| formula | symmetry | system | functional | magnetic moment [μB per atom] |
|---|---|---|---|---|
| NiClI | #160 | - | HSE | 0.7 |
| RuCoNiAl | #216 | (110) facet, 8.1 Å thick | r²SCAN | 0.8 |
| vanadium dioxide | - | slab model of the (001) surface, thickness ≈ 7 Å, Mn substituted for the outermost V | DFT-LDA | 0.6 |
| Mn2FeCoPd2Ni10 | I4/mmm | - | GGA-PBE | 1.2 |